First-principles data

Compound	System	Functional	Remark	Result
InGaZnO4 (amorphous, low density, 4.75 g/cm³)	Zn atom (neighbours O at 1.85, 1.86 and 2.00 Å; nearest metal Ga at 3.13 Å; 4.3 Å from the defect) at interstitial H (charge 0; as H on metal; nearest metals In at 1.8 Å, Ga at 3.0 Å, Ga at 3.6 Å, Zn at 3.6 Å and Zn at 4.3 Å)	HSE06 on r2SCAN geometries	a learned potential made the glass; the structure isn't a minimum in HSE06; this form is never the stable one in HSE06	net s spin on the atom (in its PAW sphere) -0.003 electrons; net p spin on the atom (in its PAW sphere) 0.003 electrons; net d spin on the atom (in its PAW sphere) 0.010 electrons
amorphous In-Ga-Zn-O (In:Ga:Zn = 2:3:1)	O atom (neighbours Zn at 1.98 Å (which has 4 O), In at 2.08 Å (4 O), Ga at 2.20 Å (4 O), In at 2.39 Å (6 O); 1.7 Å from the defect) at an O vacancy holding one H (charge 0; as H on metal; the missing O was bonded to 2 In and 2 Ga; nearest metals In at 1.7 Å, Zn at 1.8 Å, Ga at 2.2 Å, Ga at 3.2 Å and Ga at 3.6 Å)	r2SCAN meta-GGA	a learned potential made the glass; it may ionize in a larger cell; this form is never the stable one in HSE06	net s spin on the atom (in its PAW sphere) 0.006 electrons; net p spin on the atom (in its PAW sphere) 0.093 electrons
amorphous Ga-Zn mixed oxide with a molar Ga-to-Zn ratio of 1:1	O atom (neighbours Ga at 1.90 Å (which has 4 O), Zn at 1.95 Å (3 O), Zn at 2.03 Å (4 O), Zn at 2.14 Å (4 O); 3.86 Å from the defect) at an O vacancy holding one H (charge 0; as H on metal; the missing O was bonded to 2 Ga and 1 Zn; nearest metals Ga at 1.6 Å, Ga at 1.9 Å, Zn at 2.5 Å, Zn at 3.0 Å and Zn at 3.3 Å)	HSE06 on r2SCAN geometries	a learned potential made the glass; this form is never the stable one in HSE06	net s spin on the atom (in its PAW sphere) 0.003 electrons; net p spin on the atom (in its PAW sphere) 0.040 electrons
amorphous In-Zn mixed oxide with a molar In-to-Zn ratio of 2:1	In atom (neighbours O at 2.08, 2.09 and 2.10 Å; nearest metal Zn at 3.19 Å; 1.75 Å from the defect) with the most spin in its sphere at an O vacancy (charge +1; the missing O was bonded to 4 In; nearest metals In at 1.7 Å, In at 2.4 Å, In at 2.5 Å, In at 2.8 Å and Zn at 3.6 Å)	LAK on r2SCAN geometries	a learned potential made the glass; it may ionize in a larger cell; this form is never the stable one in HSE06	net s spin on the atom (in its PAW sphere) 0.129 electrons; net p spin on the atom (in its PAW sphere) 0.092 electrons; net d spin on the atom (in its PAW sphere) -0.004 electrons
amorphous In-Ga-Zn-O (In:Ga:Zn = 1:3:6)	Zn atom (neighbours O at 1.88, 1.88 and 1.90 Å; nearest metal Zn at 2.80 Å; 1.69 Å from the defect) at an O vacancy holding one H (charge 0; as H on metal; the missing O was bonded to 1 Ga and 3 Zn; nearest metals Zn at 1.6 Å, Zn at 1.7 Å, Zn at 1.8 Å, Zn at 3.5 Å and Zn at 3.5 Å)	r2SCAN meta-GGA	a learned potential made the glass; this form is never the stable one in HSE06	net s spin on the atom (in its PAW sphere) -0.003 electrons; net p spin on the atom (in its PAW sphere) 0.006 electrons; net d spin on the atom (in its PAW sphere) 0.015 electrons
amorphous In-Ga-Zn-O (In:Ga:Zn = 5:1:6)	Zn atom (neighbours O at 1.91, 1.91 and 2.05 Å; nearest metal Zn at 2.87 Å; 1.92 Å from the defect) with the most spin in its sphere at an O vacancy (charge +1; the missing O was bonded to 1 In and 2 Zn; nearest metals Zn at 1.9 Å, Zn at 1.9 Å, In at 2.3 Å, Zn at 2.8 Å and Zn at 3.1 Å)	LAK on r2SCAN geometries	a learned potential made the glass; it may ionize in a larger cell; this form is never the stable one in HSE06	net s spin on the atom (in its PAW sphere) 0.035 electrons; net p spin on the atom (in its PAW sphere) 0.042 electrons; net d spin on the atom (in its PAW sphere) 0.012 electrons
amorphous In-Ga-Zn-O (In:Ga:Zn = 3:1:1)	O atom (neighbours In at 2.14 Å (which has 5 O), In at 2.22 Å (5 O), In at 2.32 Å (4 O), In at 2.33 Å (6 O); 2.74 Å from the defect) at an O vacancy (charge +1; the missing O was bonded to 1 In and 3 Zn; nearest metals In at 2.1 Å, Zn at 2.2 Å, Zn at 2.5 Å, Zn at 2.7 Å and Zn at 3.3 Å)	HSE06 on r2SCAN geometries	a learned potential made the glass; it may ionize in a larger cell; this form is never the stable one in HSE06	net s spin on the atom (in its PAW sphere) 0.014 electrons; net p spin on the atom (in its PAW sphere) 0.038 electrons
amorphous In-Ga-Zn-O (In:Ga:Zn = 1:3:2)	Ga atom (neighbours O at 1.84, 1.85 and 1.87 Å; nearest metal Ga at 2.59 Å; 1.94 Å from the defect) with the most spin in its sphere at an O vacancy holding one H (charge 0; as H on metal; the missing O was bonded to 2 Ga and 1 Zn; nearest metals Ga at 1.6 Å, Ga at 1.9 Å, Zn at 2.2 Å, Ga at 3.2 Å and Ga at 3.3 Å)	LAK on r2SCAN geometries	a learned potential made the glass; this form is never the stable one in HSE06	net s spin on the atom (in its PAW sphere) 0.118 electrons; net p spin on the atom (in its PAW sphere) 0.120 electrons; net d spin on the atom (in its PAW sphere) 0.007 electrons
amorphous Ga-Zn mixed oxide with a molar Ga-to-Zn ratio of 1:5	O atom (neighbours Zn at 1.85 Å (which has 3 O), Zn at 1.89 Å (4 O), Zn at 1.89 Å (4 O); 3.14 Å from the defect) at interstitial H (charge 0; as H on metal; nearest metals Zn at 1.7 Å, Zn at 1.8 Å, Zn at 3.1 Å, Zn at 3.3 Å and Ga at 3.3 Å)	r2SCAN meta-GGA	a learned potential made the glass; the structure isn't a minimum in HSE06; this form is never the stable one in HSE06	net s spin on the atom (in its PAW sphere) 0.002 electrons; net p spin on the atom (in its PAW sphere) 0.069 electrons
amorphous In-Ga mixed oxide with a molar In-to-Ga ratio of 3:1	In atom (neighbours O at 2.02, 2.10, 2.20, 2.21 and 2.26 Å; nearest metal Ga at 3.16 Å; 2.41 Å from the defect) at an O vacancy (charge +1; the missing O was bonded to 3 In and 1 Ga; nearest metals Ga at 1.9 Å, In at 2.1 Å, In at 2.4 Å, In at 2.5 Å and In at 3.7 Å)	HSE06 on r2SCAN geometries	a learned potential made the glass; this form is never the stable one in HSE06	net s spin on the atom (in its PAW sphere) 0.003 electrons; net p spin on the atom (in its PAW sphere) 0.000 electrons; net d spin on the atom (in its PAW sphere) 0.002 electrons
amorphous In-Ga-Zn-O (In:Ga:Zn = 2:1:3)	Zn atom (neighbours O at 1.99, 2.00, 2.07, 2.12 and 2.16 Å; nearest metal Zn at 3.03 Å; 4.48 Å from the defect) at interstitial H (charge 0; as H on metal; nearest metals Zn at 1.7 Å, Zn at 1.7 Å, Zn at 2.6 Å, Zn at 2.8 Å and Zn at 3.1 Å)	HSE06 on r2SCAN geometries	a learned potential made the glass; this form is never the stable one in HSE06	net s spin on the atom (in its PAW sphere) -0.003 electrons; net p spin on the atom (in its PAW sphere) -0.001 electrons; net d spin on the atom (in its PAW sphere) 0.008 electrons
amorphous In-Ga mixed oxide with a molar In-to-Ga ratio of 1:5	In atom (neighbours O at 2.06, 2.08, 2.10 and 2.27 Å; nearest metal Ga at 3.02 Å; 1.94 Å from the defect) at an O vacancy (charge +1; the missing O was bonded to 1 In and 2 Ga; nearest metals Ga at 1.7 Å, In at 1.9 Å, Ga at 2.3 Å, Ga at 3.2 Å and Ga at 3.4 Å)	r2SCAN meta-GGA	a learned potential made the glass; this form is never the stable one in HSE06	net s spin on the atom (in its PAW sphere) 0.039 electrons; net p spin on the atom (in its PAW sphere) 0.035 electrons; net d spin on the atom (in its PAW sphere) 0.018 electrons